Calculated properties

triclinic Mg₃BeCd₂Se₆ (P1) was studied in HSE, where its mean distance from Mg to its 4 nearest neighbours equals 2.564 Å.
monoclinic Cd₃Mg₃Se₅Te (Cm) was studied in HSE, where its mean distance from Mg to its 4 nearest neighbours equals 2.628 Å.
Within GGA-PBEsol, monoclinic Mg₃ZnS₃Te (Pm) is found to have a mean distance from Mg to its 4 nearest neighbours of 2.516 Å.
Within GGA-PBEsol, monoclinic MgHg₇S₂Te₆ (Pm) is found to have a mean distance from Mg to its 4 nearest neighbours of 2.590 Å and a mean distance from Hg to its 4 nearest neighbours of 2.809 Å.